DFT results

When KNaCu2Br4 [I222] is calculated with r²SCAN, the static dielectric constant is 6.

We ran r²SCAN on rhombohedral CaZn2SeO6 [R3, No. 146] and found that its static dielectric constant is 16.

When cubic Na3TeF [Pm-3m, No. 221] is calculated with LDA, the static dielectric constant is 10.

We ran GGA-PBEsol on tetragonal ordered Sr0.8Ba0.2Te [I4/mmm, No. 139] and found that its static dielectric constant is 12.

We ran r2SCAN+D3(BJ) on monoclinic KBiO2 [C2/c, No. 15] and found that its static dielectric constant is 12.

When orthorhombic MgCdZnS3 [Imm2, No. 44] is calculated with r²SCAN, the static dielectric constant is 8.

We ran r²SCAN on CsRbAuCl [R3m] and found that its static dielectric constant is 6.

When tetragonal Ba6ZrSe6S2 [I4/mmm, No. 139] is calculated with GGA-PBEsol, the static dielectric constant is 15.

We ran r²SCAN on tetragonal In2B3N5 [I-4m2, No. 119] (at a pressure of 2 GPa) (remark: doubtful: two programs disagree under PBEsol) and found that its static dielectric constant is 19.

When Sr2ScAuO6 [Fm-3m] (on the lattice of Ba2ScAuO6) is calculated with r²SCAN (remark: doubtful: two programs disagree under PBEsol), the static dielectric constant is 51.

When Be3ZnS3Se [R3m] is calculated with GGA-PBEsol, the static dielectric constant is 8.

When cubic LiCaCoH6 [F-43m, No. 216] (-2% (110) biaxial strain) is calculated with r²SCAN, the static dielectric constant is 11.

We ran r²SCAN on Ca2SiSe2S2 [Cc] and found that its static dielectric constant is 12.

We ran GGA-PBEsol on ZnLi2SiS4 [Pmn21] and found that its static dielectric constant is 7.

When orthorhombic ordered Cs0.6Li0.4I [Imm2, No. 44] is calculated with r²SCAN, the static dielectric constant is 7.

We ran r2SCAN+D4 on tetragonal Al2B3N5 [I-4m2, No. 119] and found that its static dielectric constant is 9.

When yttrium hafnate pyrochlore is calculated with r2SCAN+D3(BJ), the static dielectric constant is 33.

When CsLiTeCl6 [P312] is calculated with r²SCAN, the static dielectric constant is 9.

We ran GGA-PBEsol on calcium metagermanate perovskite [Pnma, No. 62] (+0.5% axial strain in the [001] direction) and found that its static dielectric constant is 20. Experiment gives CaGeO3 (perovskite, Pnma) a static permittivity of 25 (approximate, decompressed high-pressure phase, infrared reflectivity).

When tetragonal CsAgMgTe2 [I-4m2, No. 119] (uniaxial ε_[100] = +3%, ε_⊥ = 0) is calculated with r²SCAN, the static dielectric constant is 10.

When cubic Cs2PdH6 [Fm-3m, No. 225] is calculated with GGA-PBEsol, the static dielectric constant is 6.

When cubic ordered Na2Se0.25S0.75 [Pm-3m, No. 221] is calculated with GGA-PBEsol, the static dielectric constant is 7.

When trigonal Mg4SnGeO8 [P3m1, No. 156] is calculated with r2SCAN+D3(BJ)-ATM, the static dielectric constant is 10.

When orthorhombic SrCaPd2O6 [Amm2, No. 38] is calculated with r²SCAN (remark: doubtful), the static dielectric constant is 15.